monoclinic SnMnLaBaO$_{6}$ in Cm; r2SCAN+U; Ba 5p PDOS per atom integrated over occupied states 5.9; DOS-weighted average of E − E$_{VBM}$ over occupied Ba 5p states -11.05 eV; La 5d PDOS per atom integrated over occupied states 1.2; DOS-weighted average of E − E$_{VBM}$ over occupied La 5d states -3.40 eV; La 4f PDOS per atom integrated over occupied states 0.2; DOS-weighted average of E − E$_{VBM}$ over occupied La 4f states -2.67 eV
monoclinic WIrO$_{6}$ in P2$_{1}$/c; DFT-r2SCAN; Ir 5d PDOS per atom integrated over occupied states 6.0; normalized first moment of the occupied Ir 5d projected density of states about E$_{F}$ -5.57 eV; W 5d PDOS per atom integrated over occupied states 3.1; normalized first moment of the occupied W 5d projected density of states about E$_{F}$ -5.21 eV; O 2p PDOS per atom integrated over occupied states 4.8; normalized first moment of the occupied O 2p projected density of states about E$_{F}$ -3.78 eV
hexagonal Ga$_{2}$Ni$_{3}$Y in P6/mmm; DFT-r2SCAN; Y 4d PDOS per atom integrated over occupied states 2.1; normalized first moment of the occupied Y 4d projected density of states about E$_{F}$ -2.73 eV; Ni 3d PDOS per atom integrated over occupied states 8.8; normalized first moment of the occupied Ni 3d projected density of states about E$_{F}$ -2.12 eV; Ga 4s PDOS per atom integrated over occupied states 1.2; normalized first moment of the occupied Ga 4s projected density of states about E$_{F}$ -7.33 eV
monoclinic TlNaRb$_{2}$Br$_{6}$ in P2$_{1}$/c; r2SCAN+rVV10; Rb 4p PDOS per atom integrated over occupied states 6.0; DOS-weighted average of E − E$_{VBM}$ over occupied Rb 4p states -8.77 eV; Tl 6s PDOS per atom integrated over occupied states 1.1; DOS-weighted average of E − E$_{VBM}$ over occupied Tl 6s states -5.32 eV; Tl 6p PDOS per atom integrated over occupied states 1.4; Br 4p PDOS per atom integrated over occupied states 5.5